a-HfO2 (6.7 OH/nm²), surface O atom (bonded to H and Hf, and to Ta of the adsorbate; 0.2 Å above the adsorbate-free surface's top heavy atom) beside the adsorbed product of the step O-H* + Ta(NtBu)(NEt2)3 → O-Ta(NtBu)(NEt2)2* + HNEt2, adsorbate coverage of 0.84 per nm² by r2SCAN ΔSCF on r2SCAN+rVV10 geometries (remark: its lab check passed, but had no case like this; one small patch, and a learned potential made the glass; the product may have lower forms) => core-level O 1s binding energy (from the vacuum level of the adsorbate-free surface, calibrated to one measured line) 536.42 eV, core-level O 1s binding-energy shift (relative to the substrate's own line) 2.07 eV, initial-state part of the O 1s shift (relative to the substrate's own line) 1.13 eV, final-state (screening) part of the O 1s shift (relative to the substrate's own line) 0.94 eV